r2SCAN meta-GGA run on La9Al5S21 (lanthanum aluminum sulfide) [R3, No. 146] finished: maximum thickness-extensional electromechanical coupling k_t² = 9.5 %, largest d33 over all crystal orientations = 32.3 pC/N, maximum longitudinal piezoelectric constant e33 = 1.09 C m⁻², highest e31,f of a substrate-clamped film = 0.91 C m⁻², maximum longitudinal piezoelectric voltage coefficient = 157.8 mV m/N, maximum piezoelectric energy-harvesting FOM (e31,f)²/(ε_0ε_r) = 4.5 GPa
r2SCAN meta-GGA run on LiHoMgWN4 [Pc, No. 7] finished: maximum thickness-extensional electromechanical coupling k_t² = 38.0 %, largest d33 over all crystal orientations = 153.0 pC/N, maximum longitudinal piezoelectric constant e33 = 2.52 C m⁻², highest e31,f of a substrate-clamped film = 3.81 C m⁻², maximum longitudinal piezoelectric voltage coefficient = 282.4 mV m/N, maximum piezoelectric energy-harvesting FOM (e31,f)²/(ε_0ε_r) = 59.2 GPa
r2SCAN meta-GGA run on BaNb2O6 (barium metaniobate) [Cm, No. 8] finished: maximum thickness-extensional electromechanical coupling k_t² = 44.7 %, maximum longitudinal piezoelectric constant e33 = 13.15 C m⁻², highest e31,f of a substrate-clamped film = 22.18 C m⁻², maximum longitudinal piezoelectric voltage coefficient = 146.8 mV m/N, maximum piezoelectric energy-harvesting FOM (e31,f)²/(ε_0ε_r) = 118.6 GPa, hydrostatic piezoelectric strain constant = 26.6 pC/N
r2SCAN meta-GGA run on CaMg2WN4 (calcium magnesium tungsten nitride) [Pmn2_1, No. 31] finished: maximum thickness-extensional electromechanical coupling k_t² = 9.2 %, largest d33 over all crystal orientations = 14.9 pC/N, maximum longitudinal piezoelectric constant e33 = 1.18 C m⁻², highest e31,f of a substrate-clamped film = 1.35 C m⁻², maximum longitudinal piezoelectric voltage coefficient = 127.1 mV m/N, maximum piezoelectric energy-harvesting FOM (e31,f)²/(ε_0ε_r) = 17.6 GPa